Task: estimate the r2SCAN on r2SCAN+rVV10 geometries result for intact adsorbed HfCl4 on a-Si3N4 with 4.3 NH2 sites and 4.3 NH sites per nm² of surface (θ = 0.86 nm⁻²) (remark: one small patch, and a learned potential made the glass; the surface is metastable, as it has a lower form).
Answer: shift of the vacuum level by the adsorbate (relative to the adsorbate-free surface) 1.72 eV

Task: estimate the r2SCAN on r2SCAN+rVV10 geometries result for reacted CF3COOH (split into C2F3O2 (on Si) and H (on O)) on dried a-SiO2 with strained, exposed Si atoms and 1.4 free OH groups per nm² (θ = 0.69 nm⁻²) (remark: one small patch, and a learned potential made the glass; the surface is metastable, as it has a lower form; other products may be lower).
Answer: shift of the vacuum level by the adsorbate (relative to the adsorbate-free surface) 0.12 eV

Q: What does r2SCAN on r2SCAN+rVV10 geometries give for reacted trisilylamine (split into SiH3 (on O) and H6NSi2 (on Zr)) on bare monoclinic ZrO2(-111) (coverage 0.75 per nm²) (remark: other products may be lower)?
A: The shift of the vacuum level by the adsorbate (relative to the adsorbate-free surface) is 0.00 eV.

Q: What does r2SCAN on r2SCAN+rVV10 geometries give for the adsorbed product of the step O-H* + (O)2AlCl* → (O)3Al* + HCl (earlier: AlCl3 monomer binds at O-H and loses Cl as HCl, then the grafted group loses Cl as HCl to another O-H) on hydroxylated alpha-phase Al2O3 (0001) with 15.3 × 10¹⁴ bridging OH groups per cm² (θ = 0.73 nm⁻²) (remark: the product may have lower forms)?
A: The shift of the vacuum level by the adsorbate (relative to the adsorbate-free surface) is 0.54 eV.

Task: estimate the r2SCAN on r2SCAN+rVV10 geometries result for intact adsorbed HfBr4 on hydroxylated m-HfO2(-111) slab with 2.3 singly coordinated and 2.3 bridge-bonded OH groups per nm² of surface (θ = 0.76 nm⁻²) (remark: at best metastable, as a reacted form is lower; a bond of the surface opens).
Answer: shift of the vacuum level by the adsorbate (relative to the adsorbate-free surface) 0.80 eV

Task: estimate the r2SCAN on r2SCAN+rVV10 geometries result for reacted O2 (inserted into a surface Si-Si bond) on Si0.5Ge0.5(100)-(2×1), with one H on each dimer atom (coverage 0.82 per nm²) (remark: one random arrangement of the alloy; other products may be lower).
Answer: shift of the vacuum level by the adsorbate (relative to the adsorbate-free surface) 0.14 eV

Q: What does r2SCAN on r2SCAN+rVV10 geometries give for intact adsorbed AlMe2Cl on clean MgO(100) surface (θ = 0.71 nm⁻²)?
A: The shift of the vacuum level by the adsorbate (relative to the adsorbate-free surface) is 0.68 eV.

Q: What does r2SCAN on r2SCAN+rVV10 geometries give for reacted Ti(NMe2)4 (split into C6H18N3Ti (on O and Zn) and C2H6N (on Ga)) on InGaZnO4 (amorphous, bare surface) (θ = 0.86 nm⁻²) (remark: one small patch, and a learned potential made the glass; other products may be lower)?
A: The shift of the vacuum level by the adsorbate (relative to the adsorbate-free surface) is -1.99 eV.

Task: estimate the r2SCAN on r2SCAN+rVV10 geometries result for reacted ZrCl4 (split into Cl2Zr (on Si) and 2 × Cl (on Si)) on clean Si(100)-p(2×2) with buckled dimers (θ = 0.85 nm⁻²) (remark: other products may be lower).
Answer: shift of the vacuum level by the adsorbate (relative to the adsorbate-free surface) 0.29 eV

Q: What does r2SCAN on r2SCAN+rVV10 geometries give for reacted EtSH (split into C2H5S (on La) and H (on O)) on La2O3(0001) (hexagonal, hydroxylated, 10.0 OH/nm²) (θ = 0.83 nm⁻²) (remark: one of several forms of this termination; the surface is metastable, as it has a lower form; other products may be lower)?
A: The shift of the vacuum level by the adsorbate (relative to the adsorbate-free surface) is 0.59 eV.

Task: estimate the r2SCAN on r2SCAN+rVV10 geometries result for intact adsorbed AlCl3 on AlN(0001), with NH2 on three in four of the top Al atoms and NH3 on the rest (coverage 1.00 per nm²) (remark: the slab has an unscreened polarization field).
Answer: shift of the vacuum level by the adsorbate (relative to the adsorbate-free surface) 2.76 eV